orthorhombic AsBiS₃ (space group #62), (0 0 1) facet, slab thickness = 6.5 Å | r2SCAN+rVV10 | ionization potential (IP): 5.97 eV
rhombohedral H₆NiSr (space group #166), (112̄0) facet, slab thickness = 11.6 Å | HSEsol+SOC | ionization potential (IP): 6.15 eV
monoclinic Mg₃S₅SeZn₃ (space group #8), (0 1 0) facet, slab thickness = 11.8 Å | mTASK | ionization potential (IP): 6.35 eV
monoclinic O₈SrV₃ (space group #12), (1 0 0) facet, slab thickness = 8.6 Å | r2SCAN+rVV10 | ionization potential (IP): 5.74 eV
monoclinic cadmium metastannate (space group #11), (0 1 0) facet, slab thickness = 9.8 Å | HSEsol | ionization potential (IP): 6.92 eV
gamma-NOTa, (0 0 1) facet, slab thickness = 12.8 Å | GGA-PBEsol | ionization potential (IP): 6.10 eV
trigonal MgS₃Sr₂ (space group #164), (101̄0) facet, slab thickness = 10.5 Å | HSE | ionization potential (IP): 4.99 eV
orthorhombic CsHO (space group #62), (1 0 0) facet, slab thickness = 11.0 Å | HLE17 | ionization potential (IP): 4.67 eV
monoclinic BiLaO₄ (space group #15), (0 0 1) facet, slab thickness = 10.3 Å | GGA-PBEsol | ionization potential (IP): 5.80 eV
tetragonal Cs₂H₄Pt (space group #136), (1 0 0) facet, slab thickness = 15.2 Å | HSE | ionization potential (IP): 4.89 eV
trigonal germanium diiodide (space group #164), two-dimensional crystal, 2 layers thick | r2SCAN+rVV10 | ionization potential (IP): 5.97 eV
I₂Mg₂Se, two-dimensional crystal | GGA-PBEsol | ionization potential (IP): 6.11 eV
monoclinic yttrium disulfide (space group #12), (0 1 0) facet, slab thickness = 6.4 Å | LDA | ionization potential (IP): 4.79 eV
K2NaCrF6 (space group Fm-3m), (110) surface, 8.8 Å film | GGA-PBEsol | ionization potential (IP): 4.45 eV
monoclinic Ag₂B₂SSe₃ (space group #5), (1 0 0) facet, slab thickness = 9.0 Å | HLE17 | ionization potential (IP): 6.91 eV
vanadium diselenide, two-dimensional crystal | HSE | ionization potential (IP): 6.13 eV